crystal, case, theory, remark, adsorbate binding energy E_b (more negative = stronger binding) [eV]
BiCl3 on the hydroxylated (0001) face of alpha-phase Al2O3 bearing 15.3 bridging OH nm⁻², "molecular adsorption, coverage 0.73 nm⁻²", RPBE-D3//r2SCAN+rVV10, not checked against measurements, -1.85